Calculated properties

Calculations on monoclinic AgBi₃O₆ (space group P2/m, monoclinic) with HSE06 yield a calculated min. direct gap of 1.599 eV.

Calculations on cubic CoHfMnRh (space group F-43m, cubic) (+1% uniaxial strain along [001]) with r²SCAN yield a volume per atom of 14.9 A^3/atom.

With DD-r2SCANH, we obtain for monoclinic Cu₂MgSSe₃Si (space group Cm, monoclinic) (+1.6% biaxial strain in the (001) plane, other dimensions held) a calculated bandgap of 2.33 eV.

With MS2, we obtain for trigonal MoPd₂Ti₃ (space group P-3m1, trigonal) a DOS within ~0.4 eV of E_F of 0.962 states/eV per atom.

Calculations on MnCo3Pt2Ni2 (space group P-4m2) (at 4 GPa) with HSE06 yield a calculated bandgap of 0.00 eV.

Calculations on cubic O₆ScSn₂Ta (space group Fm-3m, cubic) with LDA yield a hole effective mass (harmonic mean over directions) of 0.362 mₑ.

Calculations on monoclinic CaO₄ (space group P2/m, monoclinic) with r2SCAN+D3(BJ) yield a reflectance at 589 nm of 31.47 %, a real refractive index (589 nm) of 0.332, a k (589 nm) of 0.404, a real refractive index (193 nm) of 1.988 and a k (193 nm) of 0.259.

Calculations on triclinic C₁₄H₄S₁₂ (space group P-1, triclinic) (+1.2% biaxial strain in the (010) plane) with rVV10 yield a CBM effective mass of 2.53 mₑ.

Calculations on orthorhombic Pd₂Pt₆Si (space group Immm, orthorhombic) with LDA (VWN) yield a calculated bandgap of 0.00 eV.

Calculations on monoclinic BiNa₂S₂ScSe₂ (space group P2/m, monoclinic) (+1.5% biaxial strain in the (001) plane) with v2-sregTM (remark: doubtful) yield a CBM effective mass of 0.85 mₑ.

Calculations on trigonal AsGa₂In₂Sb₃ (space group P3m1, trigonal) with r²SCAN yield an a of 4.399 Å, a length of lattice vector c of 14.56 Å, a crystallographic density D_x of 5.505 g/cm^3 and an average nearest-neighbour interatomic distance of 2.682 Å.

Calculations on hexagonal Al₆MnSn₂ (space group P-62m, hexagonal) with MACE-MPA-0 (machine-learned potential) yield a bulk modulus B of 63 GPa.

With WC, we obtain for triclinic GeSe₃Tl₂ (space group P-1, triclinic) (-1.5% biaxial strain in the (001) plane) a calculated bandgap of 1.00 eV. In the lab, unstrained GeSe3Tl2 (triclinic, P-1) shows a band gap of 1.7 eV.

Calculations on monoclinic CrF₅Ni (space group C2/c, monoclinic) with TPSS yield a net magnetization of 0.71 Bohr magnetons per atom.

Calculations on trigonal Ga₂SeTe (space group P3m1, trigonal) with rev-vdW-DF2 yield a bulk modulus B of 27 GPa.

With MS0, we obtain for monoclinic SSeSn (space group Pm, monoclinic) (remark: doubtful: it includes the strain energy of another functional's geometry) an enthalpy of formation of -0.37 eV per atom.

With r²SCAN, we obtain for monoclinic B₄CoFeNi₂ (space group Pm, monoclinic) an a of 3.891 Å, a length of lattice vector b of 2.985 Å, a length of lattice vector c of 5.333 Å, a crystallographic density D_x of 7.384 g/cm^3, an average nearest-neighbour interatomic distance of 1.943 Å and a ∠(a, c) of the conventional cell of 90.94 °.

Calculations on K2SiAsP (space group Ima2) (-2.4% uniaxial strain along [001]) with HSE06 yield a distance from arsenic to the furthest atom in its first coordination sphere of 2.371 Å and a mean transverse normal strain of 0.523 %.

With TPSSh, we obtain for K2GeCl6 (space group I4/m) a calculated bandgap of 3.06 eV.

Calculations on NaAgZnSnS4 (space group I-4) (+1% biaxial strain in the (100) plane) with PET-OMAD-S (machine-learned potential) yield a volume per atom of 23.4 A^3/atom.

Calculations on tetragonal Hg₃Pb₂SeTe₄ (space group I4mm, tetragonal) with MACE-MPA-0 (machine-learned potential) (remark: without LO-TO splitting) yield a highest optical phonon frequency at Γ of 143 cm-1.

Calculations on tetragonal Cu₂GdP₂ (space group I4/mmm, tetragonal) with SevenNet-l3i5 (machine-learned potential) yield a volume per atom of 16.2 A^3/atom.

With MACE-MPA-0+D3(BJ) (machine-learned potential), we obtain for rhombohedral zinc aluminum selenide (space group R-3m, rhombohedral) (+2% biaxial strain in the (0001) plane) a strain-induced change in total energy of 6.637 meV per atom and an average in-plane stress (tensile positive) of 2.232 GPa.

Calculations on tetragonal S₂SeZn₃ (space group P-4m2, tetragonal) with GLLB-SC yield a CBM effective mass of 0.17 mₑ.

With GGA-PBEsol, we obtain for Cr2Ir3Zn (space group P4/mmm) a volume per atom of 13.0 A^3/atom.

With r2SCAN-L, we obtain for rhombohedral Al₃VZr₂ (space group R-3m, rhombohedral) (no spin) a DOS within ~0.4 eV of E_F of 0.875 states/eV per atom.

With HSE06, we obtain for davemaoite (calcium metasilicate) (space group Pm-3m, cubic) a calculated min. direct gap of 6.982 eV.

Calculations on tetragonal Cd₂Hg₂Se₅Zn (space group I-4m2, tetragonal) with r²SCAN yield an a of 4.275 Å, a length of lattice vector c of 30.52 Å, a crystallographic density D_x of 6.467 g/cm^3 and an average nearest-neighbour interatomic distance of 2.609 Å.

Calculations on trigonal Ge₃Pb₃S₂Se₄ (space group P-3m1, trigonal) with GGA-PBEsol yield a bulk modulus B of 61 GPa.

Calculations on tetragonal Sb₄Sc₅Se (space group I4/m, tetragonal) (on the lattice of Sc5Sb4Te) with r2SCAN+SOC yield a DOS within ~0.2 eV of E_F of 0.278 states/eV per atom.

Calculations on monoclinic BaLaNiO₆Sb (space group Cm, monoclinic) with r²SCAN (remark: doubtful: it includes the strain energy of another functional's geometry) yield an enthalpy of formation of -2.49 eV per atom.

With GGA-PBEsol, we obtain for ScB2 (space group Cmcm) a crystallographic density D_x of 3.220 g/cm^3, an average nearest-neighbour interatomic distance of 1.861 Å, an a of 4.887 Å, a length of lattice vector b of 4.796 Å, a length of lattice vector c of 5.860 Å and an average B-site bond length (first coordination sphere) of 1.599 Å. Experiment gives ScB2 (AlB2 type, P6/mmm) a density of 3.67 g/cm³ (298 K).